one-shot HSE06 on r2SCAN+rVV10 orbitals and geometries run on a free-standing (001) film of 4 cation layers cut from tetragonal (P42/nmc) HfO2, indexed on a 3.6 × 3.6 × 5.2 Å cell, with 2 H2O taken up on each face per 25 Å² cell (remark: the same calculation in r2SCAN+rVV10 missed its lab check; the film left that phase as it relaxed, and what it became depends on the search) finished: ΔE per adsorbed H₂O with respect to the clean film (negative when adsorption is favored) = -1.193 eV
HSE06 on r2SCAN+rVV10 geometries run on a free-standing (001) film of 6 cation layers cut from polar orthorhombic (Pca21) ZrO2, polar axis c, with 1 × (O replaced by N on the positive face and O replaced by F on the negative face) per 27 Å² cell (remark: not checked against measurements; rough, as the bare film leaves this phase) finished: energy change from the bare film (per pair of charges put on the faces, taking up HF and NH3 and giving off H2O, negative if favorable) = 1.886 eV
HSE06 on r2SCAN+rVV10 geometries run on polar o-phase (Pca21) Hf₀.₅Zr₀.₅O₂ (111) film with 2 layers of metal ions and vacuum on both sides, polar axis c, Hf and Zr in alternate planes, with 4 H2O taken up on each face per 45 Å² cell (remark: the same calculation in r2SCAN+rVV10 missed its lab check; includes the effect of the field from its faces' net charge) finished: ΔE per adsorbed H₂O with respect to the clean film (negative when adsorption is favored) = -0.974 eV